At the r2SCAN meta-GGA level, tetragonal Au7CuCa2 (space group P-4m2) shows an average Bader volume of Ca of 13.6 Å^3, an average Bader volume of Cu of 13.8 Å^3 and an average Bader volume of Au of 23.4 Å^3. At the r2SCAN meta-GGA level, TaRu2Zn (space group Fm-3m) shows a CIELAB lightness of 77, a CIE a* of -1, a CIELAB b* (+ yellow, − blue) of 3 and a C* of 3. At the r2SCAN meta-GGA level, tetragonal ordered AuIn1.5Al0.5 (space group P-4m2) shows a σ_abs/V for a small spherical nanoparticle in water at λ = 400–700 nm of 10 μm²/μm³ and a σ_abs/V for a small spherical nanoparticle in water at λ = 700–1350 nm of 5.3 μm²/μm³. According to r²SCAN+rVV10 shifted to the HSE06 gap, tetragonal SnCdTl2Te4 (space group I-42m) has a computed blueshift of the absorption onset from the bandgap of 0.64 eV, an E_onset (direct absorption, α = 10/μm) of 1.90 eV, an α_direct at λ = 589 nm of 17 per μm and a theoretical maximum power conversion efficiency of a 0.5 μm thick solar cell from direct absorption of 14.1 %. According to r²SCAN+rVV10, hexagonal ZnKAs (space group P-6m2) has an energy separation between the two highest valence bands of 0.00 eV. According to r2SCAN meta-GGA, monoclinic Al2AuBa2 (space group C2/c) has a bare Drude plasma energy of 2.26 eV, an unscreened plasma energy (minimum over polarisation directions) of 1.67 eV, a lowest-energy plasmon of 9.31 eV, a −ε′/ε″ (633 nm) of 0.01, a percentage of solar radiation absorbed by an opaque slab of 49 % and a daylight transmittance of a 10 nm film of 30 %. At the r2SCAN meta-GGA level, rhombohedral Cu3Ca2Si (space group R-3m) shows a mean atomic volume of 17.0 A^3/atom. According to r²SCAN+rVV10, monoclinic Ge2SiAs3 (space group C2/m) has an elastic constant C46 of 16.4 GPa.